{"compound": "ordered Ge0.25Si0.75", "space_group": "#160", "system": "+1.5% biaxial strain in the (0001) plane", "method": "PBEsol", "V/N [A^3/atom]": 22}
{"compound": "intermetallic NiCu9", "space_group": "#187", "system": "-2% uniaxial strain along [11-20]", "method": "PBEsol", "net magnetization [Bohr magnetons per atom]": 0.0}
{"compound": "intermetallic MnCoPd3Ni3", "space_group": "#115", "system": "-1% biaxial strain in the (001) plane", "method": "PBE", "mean density of states in a window of roughly ±0.2 eV centred on EF [states/eV per atom]": 1.089, "spin polarization P close to the Fermi level [%]": -66.13, "maximum local spin moment [μB]": 3.801, "energy relative to the unstrained structure [meV/atom]": 1.939, "average of the two in-plane principal stresses (tension taken as positive) [GPa]": -2.303}
{"compound": "half-Heusler TaFeSb", "space_group": "#216", "system": "+3% uniaxial strain along [110]", "method": "CHGNet 0.3.0 (machine-learned potential)", "energy relative to the unstrained structure [meV/atom]": 0.970, "σ_uniaxial (tensile > 0) [GPa]": 0.650}
{"compound": "ordered Mg0.5Zn0.5SnO2", "space_group": "#129", "system": "at 4 GPa", "method": "PBE+D3(BJ)", "calculated bandgap [eV]": 1.1}
{"compound": "WVCN", "space_group": "#119", "method": "PET-OMat-S (machine-learned potential)", "lowest zone-center optical phonon frequency (negative if imaginary) [cm⁻¹]": -235.0}
{"compound": "Sr2HfSiO6", "space_group": "#225", "method": "r2SCAN", "remark": "doubtful", "hole effective mass (harmonic mean over directions) [m₀]": 1.166}
{"compound": "BaHfAg2Sb4 (barium hafnium silver antimonide)", "space_group": "#99", "method": "LDA", "crystallographic density Dx [g/cm3]": 8.600, "mean nearest-neighbour distance [Å]": 2.940, "cell parameter a [Å]": 4.265, "cell length c [Å]": 10.81, "mean distance between the hafnium site and the 12 closest atoms [Å]": 3.154}
{"compound": "ordered In0.75Ga0.25Se0.75S0.25", "space_group": "#156", "system": "-2% biaxial strain in the (0001) plane", "method": "r2SCAN+D3(BJ)", "cell parameter a [Å]": 3.834, "cell length c [Å]": 16.83, "crystallographic density Dx [g/cm3]": 5.295, "mean nearest-neighbour distance [Å]": 2.550, "shortest In nearest-neighbour distance [Å]": 2.512, "maximum distance from In to its first-shell neighbors [Å]": 2.782}
{"compound": "EuSrTi2O6", "space_group": "I-42m", "method": "PBEsol", "cell parameter a [Å]": 5.456, "cell length c [Å]": 7.842, "crystallographic density Dx [g/cm3]": 6.136, "mean nearest-neighbour distance [Å]": 2.073, "shortest Eu nearest-neighbour distance [Å]": 2.506, "maximum distance from Eu to its first-shell neighbors [Å]": 3.009}
{"compound": "HfSiO4", "space_group": "#187", "system": "-4.5% biaxial strain in the (0001) plane", "method": "PBEsol", "me* [m₀]": 0.69}
{"compound": "AsTaO2Se2", "space_group": "#65", "method": "LDA", "remark": "doubtful: it includes the strain energy of another functional's geometry", "E_f [eV per atom]": -1.2}
{"compound": "InAl3P2As2", "space_group": "Pm", "system": "+2.4% biaxial strain in the (001) plane, other dimensions held", "method": "LDA", "calculated bandgap [eV]": 0.9}
{"compound": "Mg4TeO7", "space_group": "#216", "system": "-2.4% biaxial strain in the (001) plane", "method": "PBEsol", "me* [m₀]": 0.29}
{"compound": "ordered Sn0.2Si0.8C", "space_group": "#82", "system": "at 3 GPa", "method": "GFN1-xTB (tight binding)", "calculated min. direct gap [eV]": 2.377}
{"compound": "Bi2FeAlO6 (bismuth iron aluminum oxide)", "space_group": "#146", "method": "SCAN", "remark": "not the ground state; doubtful", "hole effective mass (harmonic mean over directions) [m₀]": 1.973}